Calculated properties

r2SCAN+rVV10 predicts that V_N+H near the h-BN/1L-WSe<sub>2</sub> interface (1.9 Å into the h-BN from interface 1) (remark: one site in one model; includes a wider rearrangement of the stack; its depth differs with its charge; not checked against measurements) has a H binding energy at fixed charge state q = +1 (free-atom reference, positive = bound) of 1.75 eV, a H binding energy at fixed charge state q = 0 (free-atom reference, positive = bound) of 3.84 eV, an energy released on binding a free H atom, Fermi level at the valence band maximum of monolayer WSe<sub>2</sub> of 2.40 eV, an atomic H binding energy (positive if bound), E<sub>F</sub> at mid-gap of single-layer WSe<sub>2</sub> of 3.11 eV and an E<sub>bind</sub> (free H atom reference, >0 = bound), E<sub>F</sub> = E<sub>CBM</sub> of single-layer WSe<sub>2</sub> of 3.81 eV.

HSE06 gives the H-decorated V_O near the interface between the (001) face of monoclinic HfO<sub>2</sub> and amorphous SiO<sub>2</sub> (located in the monoclinic-phase HfO<sub>2</sub>, 0.8 Å off interface #2) (remark: one site in one model; the defect moves or rebonds away from this site; the passivant doesn't stay bonded at the defect; includes a wider rearrangement of the stack; not checked against measurements) a H binding energy at fixed charge state q = +2 (free-atom reference, positive = bound) of 1.37 eV.

HISS predicts that H-decorated As_Si near the interface of a HfO<sub>2</sub>/SiO<sub>2</sub> stack on Si<sub>0.75</sub>Ge<sub>0.25</sub>(001) strained to the Si lattice (3.1 Å inside Si<sub>0.75</sub>Ge<sub>0.25</sub> from interface 1, the top Si<sub>0.75</sub>Ge<sub>0.25</sub> (001) surface capped by SiO<sub>2</sub>) (remark: one site in one model; not checked against measurements) has a H binding energy at fixed charge state q = +1 (free-atom reference, positive = bound) of 0.77 eV.

HSE06 predicts that H-containing P_Si complex near the SiO<sub>2</sub>/Si(001) interface (model no. 3) (3.4 Å on the silicon side of interface no. 1) (remark: one site in one model; not checked against measurements) has a H binding energy at fixed charge state q = +1 (free-atom reference, positive = bound) of 1.10 eV, a H binding energy at fixed charge state q = 0 (free-atom reference, positive = bound) of 2.19 eV, an E<sub>b</sub> vs. free H atom (E<sub>F</sub> = E<sub>V</sub> of Si, positive if bound) of 1.64 eV, an E<sub>bind</sub> (isolated H atom reference, E<sub>F</sub> = E<sub>V</sub> + E<sub>g</sub>/2 of Si, > 0 if bound) of 1.68 eV and a binding energy relative to an isolated H atom with the Fermi level at the Si conduction band minimum (positive = bound) of 2.19 eV.

r2SCAN predicts that an N dangling bond back-bonded to two Si with H added, near the interface of Si<sub>3</sub>N<sub>4</sub> with the polar faces of Al<sub>0.25</sub>Ga<sub>0.75</sub>N (a-Si<sub>3</sub>N<sub>4</sub>, 5.4 Å from interface 1 on metal-polar Al<sub>0.25</sub>Ga<sub>0.75</sub>N(0001)) (remark: one site in one model; a lower structure may be missing; a form with H as a separate proton is probably lower; not checked against measurements) has a H binding energy at fixed charge state q = 0 (free-atom reference, positive = bound) of 4.64 eV and an energy cost of removing the bound H as a free atom with the Fermi energy at the valence band edge E<sub>v</sub> of Al<sub>0.25</sub>Ga<sub>0.75</sub>N of 4.11 eV.

HISS predicts that H-decorated O vacancy near the interface of amorphous Al<sub>2</sub>O<sub>3</sub> on amorphous SiO<sub>2</sub> (z = 5.2 Å into amorphous Al<sub>2</sub>O<sub>3</sub>, with z = 0 at interface 1) (remark: one site in one model; includes a wider rearrangement of the stack; the carrier is trapped on other atoms nearby; its depth differs with its charge; not checked against measurements) has a H binding energy at fixed charge state q = +1 (free-atom reference, positive = bound) of 3.69 eV.

HISS predicts that near-interface C_O plus H in an a-Al<sub>2</sub>O<sub>3</sub>/a-InGaZnO<sub>4</sub> stack (z = 2.8 Å into amorphous InGaZnO<sub>4</sub>, with z = 0 at interface 1) (remark: one site in one model; includes a wider rearrangement of the stack; an unsure charge correction; the passivant doesn't stay bonded at the defect; its depth differs with its charge; not checked against measurements) has a dissociation energy for release of a free H atom, E<sub>F</sub> = E<sub>VBM</sub> of a-InGaZnO<sub>4</sub> of 5.85 eV, a H binding energy with E<sub>F</sub> at midgap of a-InGaZnO<sub>4</sub> (free-atom reference, positive = bound) of 4.07 eV and an energy gain on capture of a free H atom (positive if bound), Fermi level at the a-InGaZnO<sub>4</sub> conduction band minimum of 2.29 eV.

HSE06 gives O on N's site with added H near the interface of Si3N4 on the polar faces of GaN (3.9 Å into the GaN from interface 1, the Ga face, (0001), of GaN against Si3N4) (remark: one site in one model; not checked against measurements) an energy cost of removing the bound H as a free atom with the Fermi energy at the valence band edge E<sub>v</sub> of GaN of 2.84 eV, a H binding energy E<sub>b</sub> (free-atom reference, positive if bound, E<sub>F</sub> at GaN midgap) of 1.24 eV and an E<sub>b</sub> vs. free H atom (E<sub>F</sub> = E<sub>c</sub> of GaN, > 0 if bound) of 1.80 eV.